At the PET-OMAD-S (machine-learned potential) level, ordered Mg₀.₅Hg₀.₅S in R3m shows an elastic modulus C44 of 13.84 GPa, a VRH Poisson's ratio of 0.377, an isotropic aggregate V_P of 3.920 km/s, an aggregate shear-wave velocity V_S of 1.743 km/s and a Debye temperature Θ_D from the average sound velocity of 203.4 K. At the PET-MAD-S 1.6 (machine-learned potential) level, CaY₂SnN in P4/mmm shows an elastic modulus C44 of 63.44 GPa, a VRH Poisson's ratio of 0.189, an isotropic aggregate V_P of 5.499 km/s, an aggregate shear-wave velocity V_S of 3.405 km/s and a Debye temperature Θ_D from the average sound velocity of 397.3 K. At the PET-OMAD-S (machine-learned potential) level, Ba2PtH4 in I4/mmm shows an elastic modulus C44 of 9.57 GPa, a VRH Poisson's ratio of 0.330, an isotropic aggregate V_P of 2.856 km/s, an aggregate shear-wave velocity V_S of 1.438 km/s and a Debye temperature Θ_D from the average sound velocity of 187.9 K. At the HSE level, Cd₂Pt₃Si in R3̄m shows an elastic modulus C44 of 42.71 GPa, a VRH Poisson's ratio of 0.339, an isotropic aggregate V_P of 4.260 km/s, an aggregate shear-wave velocity V_S of 2.105 km/s and a Debye temperature Θ_D from the average sound velocity of 275.8 K. At the PET-MAD-S 1.6 (machine-learned potential) level, CdHg₃Se₃Te in R3m shows an elastic modulus C44 of 10.93 GPa, a VRH Poisson's ratio of 0.380, an isotropic aggregate V_P of 2.865 km/s, an aggregate shear-wave velocity V_S of 1.261 km/s and a Debye temperature Θ_D from the average sound velocity of 134.9 K. At the SevenNet-l3i5+D3(BJ) (machine-learned potential) level, Cs₂NaAuO in P4/mmm shows an elastic modulus C44 of 10.32 GPa, a VRH Poisson's ratio of 0.258, an isotropic aggregate V_P of 2.516 km/s, an aggregate shear-wave velocity V_S of 1.437 km/s and a Debye temperature Θ_D from the average sound velocity of 150.5 K. According to PET-OMat-S (machine-learned potential), NbNi₂Si₂ in I4/mmm has an elastic modulus C44 of 89.92 GPa, a VRH Poisson's ratio of 0.322, an isotropic aggregate V_P of 6.547 km/s, an aggregate shear-wave velocity V_S of 3.355 km/s and a Debye temperature Θ_D from the average sound velocity of 476.0 K. At the GGA-PBEsol level, MnV₄W in F4̄3m shows an elastic modulus C44 of 76.86 GPa, a largest on-site spin moment of 2.480 Bohr magnetons, a VRH Poisson's ratio of 0.329, an isotropic aggregate V_P of 5.769 km/s, an aggregate shear-wave velocity V_S of 2.913 km/s and a Debye temperature Θ_D from the average sound velocity of 409.8 K. According to MACE-MPA-0 (machine-learned potential), MoAg₂Cu in I4/mmm has an elastic modulus C44 of 62.62 GPa, a VRH Poisson's ratio of 0.367, an isotropic aggregate V_P of 4.332 km/s, an aggregate shear-wave velocity V_S of 1.987 km/s and a Debye temperature Θ_D from the average sound velocity of 264.1 K. At the PET-OMat-S (machine-learned potential) level, MoNi₂Zn in P4/mmm shows an elastic modulus C44 of 121.7 GPa, a VRH Poisson's ratio of 0.304, an isotropic aggregate V_P of 5.685 km/s, an aggregate shear-wave velocity V_S of 3.014 km/s and a Debye temperature Θ_D from the average sound velocity of 431.2 K. According to GGA-PBEsol, HgGeSe in P3m1 has an elastic modulus C44 of 15.11 GPa, a VRH Poisson's ratio of 0.310, an isotropic aggregate V_P of 2.285 km/s, an aggregate shear-wave velocity V_S of 1.199 km/s and a Debye temperature Θ_D from the average sound velocity of 139.3 K. According to PET-OMat-S (machine-learned potential), MgCd₂SSe₂ in P3m1 has an elastic modulus C44 of 31.19 GPa, a VRH Poisson's ratio of 0.281, an isotropic aggregate V_P of 4.379 km/s, an aggregate shear-wave velocity V_S of 2.416 km/s and a Debye temperature Θ_D from the average sound velocity of 286.9 K. At the SevenNet-0+D3(BJ) (machine-learned potential) level, Ti₃SeO₅ in P31m (remark: doubtful: the cell is unstable against strain in DFT) shows an elastic modulus C44 of 1.20 GPa and a VRH Poisson's ratio of 0.285. According to MACE-MPA-0 (machine-learned potential), AuCuGa₂O₄ in P6̄m2 has an elastic modulus C44 of 25.50 GPa, a VRH Poisson's ratio of 0.339, an isotropic aggregate V_P of 4.854 km/s, an aggregate shear-wave velocity V_S of 2.394 km/s and a Debye temperature Θ_D from the average sound velocity of 348.8 K. At the PET-OMat-S+D3(BJ) (machine-learned potential) level, Cu2SnCl6 in R-3 shows an elastic modulus C44 of 8.46 GPa and a VRH Poisson's ratio of 0.248. At the PET-OMat-S (machine-learned potential) level, Nb₆MoZn in I4/mmm shows an elastic modulus C44 of 22.50 GPa, a VRH Poisson's ratio of 0.417, an isotropic aggregate V_P of 4.897 km/s, an aggregate shear-wave velocity V_S of 1.844 km/s and a Debye temperature Θ_D from the average sound velocity of 239.5 K. According to PET-OMAD-S (machine-learned potential), NbRhCo₂ in P4/mmm has an elastic modulus C44 of 175.1 GPa, a VRH Poisson's ratio of 0.250, an isotropic aggregate V_P of 6.272 km/s, an aggregate shear-wave velocity V_S of 3.622 km/s and a Debye temperature Θ_D from the average sound velocity of 515.7 K. According to PET-MAD-S 1.6 (machine-learned potential), KAgPo in P4/nmm has an elastic modulus C44 of 7.28 GPa, a VRH Poisson's ratio of 0.316, an isotropic aggregate V_P of 2.464 km/s, an aggregate shear-wave velocity V_S of 1.278 km/s and a Debye temperature Θ_D from the average sound velocity of 133.5 K. According to r²SCAN, half-Heusler VCoSn in F-43m has an elastic modulus C44 of 49.91 GPa, a VRH Poisson's ratio of 0.327, an isotropic aggregate V_P of 5.593 km/s, an aggregate shear-wave velocity V_S of 2.833 km/s and a Debye temperature Θ_D from the average sound velocity of 375.6 K. According to MACE-MPA-0+D3(BJ) (machine-learned potential), InGaSeTe in P3m1 has an elastic modulus C44 of 8.19 GPa and a VRH Poisson's ratio of 0.285. According to PET-OMAD-S (machine-learned potential), MoRuAg in I4mm has an elastic modulus C44 of 87.85 GPa, a VRH Poisson's ratio of 0.345, an isotropic aggregate V_P of 4.583 km/s, an aggregate shear-wave velocity V_S of 2.232 km/s and a Debye temperature Θ_D from the average sound velocity of 300.2 K. At the r²SCAN level, Au3VTe4 in P-43m shows an elastic modulus C44 of 14.59 GPa, a VRH Poisson's ratio of 0.290, an isotropic aggregate V_P of 2.493 km/s, an aggregate shear-wave velocity V_S of 1.356 km/s and a Debye temperature Θ_D from the average sound velocity of 144.2 K. According to PET-OMAD-S (machine-learned potential), Na₂CaGeCl₆ in R3 has an elastic modulus C44 of 13.87 GPa, a VRH Poisson's ratio of 0.340, an isotropic aggregate V_P of 4.112 km/s, an aggregate shear-wave velocity V_S of 2.023 km/s and a Debye temperature Θ_D from the average sound velocity of 230.2 K. At the GGA-PBEsol level, La₂CuZnAl₆ in P4mm shows an elastic modulus C44 of 68.13 GPa, a VRH Poisson's ratio of 0.240, an isotropic aggregate V_P of 5.621 km/s, an aggregate shear-wave velocity V_S of 3.286 km/s and a Debye temperature Θ_D from the average sound velocity of 403.1 K.